Simulation summary

[r2SCAN+U] Ca3Co2Si4O14 (C2/c): effective density of states in the valence band at room temperature = 3.8e+20 cm⁻³, energy separation to the next valence band of the same spin = 0.02 eV, energy separation between the spin-up and spin-down valence-band maxima = 0.32 eV
[hybrid DFT (HSE06)] KPuSn2F8 (P-1): calculated min. direct gap = 3.65 eV
[DFT (r2SCAN)] scandium chromium zirconium sulfide (Sc2CrZrS6) (No. 146): chromium electric field gradient (V_zz) = -0.09 ×10²¹ V/m², η_Q(Cr) = 0.00, Cr quadrupolar coupling constant C_Q (absolute value) = 0.337 MHz, position of the highest-frequency peak in the chromium NQR spectrum = 0.168 MHz, zirconium electric field gradient (V_zz) = -0.62 ×10²¹ V/m², η_Q(Zr) = 0.00
[DFT (r2SCAN)] Cs(NH3)NH2 (No. 62): VB1–VB2 splitting = 0.00 eV
[DFT (r2SCAN)] cesium thallium lutetium fluoride (Cs2TlLuF6) (No. 225): calculated smallest direct gap including spin–orbit coupling (SOC) = 4.95 eV
[hybrid DFT (HSE06)] manganese indium fluoride (MnInF3) (No. 2): maximum absolute site-projected moment within Mn spheres = 4.23 μB
[DFT (r2SCAN)] lanthanum zinc iridium oxide (La2ZnIrO6) (No. 14): B_0 = 169 GPa
[r2SCAN+rVV10] MnNbTe5 (Cmcm): net spin moment = 0.0 μ_B/atom
[DFT (r2SCAN)] SrPd2F11 (I4/mcm): 4d orbital population per Pd atom (occupied states) = 7.4, Pd 4d-band center vs. E_F (occupied states) = -3.87 eV, 2p orbital population per F atom (occupied states) = 5.5, F 2p-band center vs. E_F (occupied states) = -2.46 eV
[r2SCAN+U+rVV10 shifted to the HSE06 gap] C20H28MnNa2O26 (No. 12): n(0) = 1.66, electronic dielectric constant = 2.76, index of refraction at 589 nm = 1.70, Δn(λ → ∞) = 0.314, refractive-index anisotropy at 589 nm = 0.347, optical absorption edge at 1 μm⁻¹ (direct transitions only) = 4.22 eV
[r2SCAN+U] CrTa2O5N (No. 31): ⟨V_Bader⟩(Cr) = 7.9 Å3, ⟨V_Bader⟩(Ta) = 9.2 Å3, ⟨V_Bader⟩(O) = 12.3 Å3, ⟨V_Bader⟩(N) = 13.2 Å3
[hybrid DFT (HSE06)] silver scandium telluride (AgScTe2) (No. 10): calculated min. direct gap = 1.40 eV, bandgap calculated with spin–orbit coupling (SOC) = 0.73 eV, calculated smallest direct gap including spin–orbit coupling (SOC) = 1.11 eV
[DFT (r2SCAN)] MgHf3Mn2 intermetallic (No. 123): resistivity–mean free path product along the worst axis = 45.6 ×10⁻¹⁶ Ω m²
[DFT (r2SCAN)] Ni4Cu3In intermetallic (No. 51): intraband plasma frequency = 3.96 eV, rms Fermi velocity ⟨v_F²⟩^(1/2) = 3.53 ×10⁵ m/s, product of resistivity and mean free path = 12.7 ×10⁻¹⁶ Ω m², lowest Drude plasma frequency = 3.62 eV, plasma frequency along the direction where it is highest = 4.23 eV, resistivity × MFP along the best axis = 11.6 ×10⁻¹⁶ Ω m²
[r2SCAN+rVV10 shifted to the HSE06 gap] potassium gallium phosphide (K6GaP5) (No. 59): n(0) = 2.37, electronic dielectric constant = 5.63, index of refraction at 589 nm = 2.59, Δn(λ → ∞) = 0.470, refractive-index anisotropy at 589 nm = 0.822, optical absorption edge at 1 μm⁻¹ (direct transitions only) = 1.42 eV
[DFT (r2SCAN)] SrCu2Au10 (Fmmm): 3d orbital population per Cu atom (occupied states) = 9.8, Cu 3d-band center vs. E_F (occupied states) = -2.54 eV, 5d orbital population per Au atom (occupied states) = 9.8, Au 5d-band center vs. E_F (occupied states) = -4.32 eV
[r2SCAN+U shifted to the HSE06 gap] calcium cobalt oxide (Ca2Co3O8) (No. 186): n(0) = 2.52, electronic dielectric constant = 6.33, index of refraction at 589 nm = 2.98, Δn(λ → ∞) = 0.378, refractive-index anisotropy at 589 nm = 0.613, optical absorption edge at 1 μm⁻¹ (direct transitions only) = 2.16 eV
[r2SCAN+rVV10] C7H16ClNO4 (No. 4): b-axis hole effective mass = 5.5 m0, a-axis hole mass m_h,a = 13 m0
[r2SCAN+rVV10] SrMgBi2 (I4/mmm): optical dielectric constant (real part, 633 nm) = 8.6, Im(ε) at 633 nm = 3.8
[DFT (r2SCAN)] NiAs-type TiS: electronic density of states at the Fermi level N(E_F) = 0.71 per eV per atom
[DFT (r2SCAN)] nickel indium telluride (Ni2InTe) (No. 57): imaginary dielectric function ε_2 (interband only) at 3 eV = 13, imaginary dielectric function ε_2 (interband only) at 5 eV = 8.9
[DFT (r2SCAN)] Nb2Ga3 intermetallic (No. 43): ⟨V_Bader⟩(Nb) = 15.9 Å3, ⟨V_Bader⟩(Ga) = 16.0 Å3
[r2SCAN+U] ErCu(TeO3)2Cl (No. 14) (remark: 4f levels left out): energy above the convex hull = 0.0 meV atom⁻¹, density ρ = 5.71 g cm⁻³, M_tot (excl. 4f) = 0.00 μB per formula unit
[DFT (r2SCAN)] Mg5Ag4Bi (P4/mmm): 11 component of the elastic stiffness tensor in Voigt notation = 81.1 GPa, 12 component of the elastic stiffness tensor in Voigt notation = 56.6 GPa, 13 component of the elastic stiffness tensor in Voigt notation = 53.4 GPa, 33 component of the elastic stiffness tensor in Voigt notation = 74.3 GPa, 44 component of the elastic stiffness tensor in Voigt notation = 14.3 GPa, 66 component of the elastic stiffness tensor in Voigt notation = 41.1 GPa
[hybrid DFT (HSE06)] praseodymium tungsten nitride (PrWN3) (No. 161) (remark: 4f levels left out): calculated energy gap = 2.2 eV
[r2SCAN shifted to the HSE06 gap] NdTbCu2O2Se2 (No. 99) (remark: 4f levels left out): calculated excess of the optical onset over the energy gap = 0.06 eV, optical absorption edge at 10 μm⁻¹ (direct transitions only) = 3.45 eV, direct-transition absorption coefficient α(589 nm) = 0.00 per μm, ideal solar cell efficiency η (thickness L = 0.5 μm, direct absorption) = 12.1 %
[DFT (r2SCAN)] La8RuAl2 (C2/m): spectral reflectance R(λ) at 450 nm = 62 %, spectral reflectance R(λ) at 550 nm = 61 %, spectral reflectance R(λ) at 633 nm = 61 %, spectral reflectance R(λ) at 650 nm = 61 %
[DFT (r2SCAN)] TaMn2Ga5 intermetallic (No. 139): average volume per atom = 15 A^3/atom
[DFT (r2SCAN)] scandium hafnium tin carbide (ScHfSnC) (No. 186): spectral reflectance R(λ) at 450 nm = 49 %, spectral reflectance R(λ) at 550 nm = 53 %, spectral reflectance R(λ) at 633 nm = 51 %, spectral reflectance R(λ) at 650 nm = 51 %
[DFT (r2SCAN)] Ni4Pt4Cu intermetallic (No. 139): mean atoms-in-molecules (AIM) charge on Ni = 0.30 e, mean atoms-in-molecules (AIM) charge on Pt = -0.39 e, mean atoms-in-molecules (AIM) charge on Cu = 0.36 e
[DFT (r2SCAN)] copper lead phosphide (Cu4PbP10) (No. 160): ΔH_f = -0.2 eV atom⁻¹
[DFT (r2SCAN)] Mn3Co4Ga intermetallic (No. 139): resistivity–mean free path product along the worst axis = 22.0 ×10⁻¹⁶ Ω m², transport spin polarization = 84 %